Task: estimate the vdW-DF-cx result for Lu₂Sc₂O₄(OH)₂Se (space group R3m).
Answer: net magnetic moment 0.00 μB/atom

Task: estimate the r2SCAN result for the (-212) surface of Ba₈Bi₂O₁₁ (space group P-1) (remark: on (−212), nearest to Ba and O).
Answer: barrier to splitting adsorbed H2 in r2SCAN 0.02 eV and transition-state energy for splitting H2 in r2SCAN -0.08 eV

Q: What does r2SCAN give for the (01-18) surface of Fe₉Zn (space group R-3m)?
A: The surface energy is 2.32 J/m2.

Q: What does r2SCAN give for Ba₈O₇(O₂) (space group P4/mbm)?
A: The volume is 20.7 Å³/atom.

Task: estimate the r2SCAN result for Ca₄Pt₂Si (space group P4/mmm).
Answer: formation energy -0.72 eV/atom

Task: estimate the r2SCAN result for K₃La₂Cd₄As₃Se₄ (space group P-3m1).
Answer: density 4.88 g/cm³, energy above competing phases 1 meV/atom and cohesive energy 3.32 eV/atom

Task: estimate the HSE06 result for Na₂MgCl₄ (space group Pbam).
Answer: calculated least direct gap 6.48 eV

Task: estimate the r2SCAN result for the (001) surface of Na2Th2Ir5Si5 (space group P4/nmm).
Answer: work function 2.89 eV